{"formula": "Pt2Ni6Cr", "sg": "C2/m, monoclinic", "xc": "DFT-r2SCAN", "EFG V_zz (Pt) [×10²¹ V/m²]": -6.03, "asymmetry parameter of the electric field gradient at Pt": 0.57}
{"formula": "VCo2Ga/ZnO (0001) interface", "xc": "DFT-r2SCAN", "γ_int [J/m2]": 0.50}
{"formula": "Ge2SiO6", "sg": "C2/c, monoclinic", "case": "antimony replacing germanium, under the most favorable growth conditions for the defect", "xc": "r²SCAN with HSE06 band edges", "defect formation energy E^f for a mid-gap Fermi level [eV]": 1.55}
{"formula": "ZnAgCa4", "sg": "P4/mmm, tetragonal", "xc": "DFT-r2SCAN", "ρλ figure of merit along the worst transport axis [×10⁻¹⁶ Ω m²]": 22.1}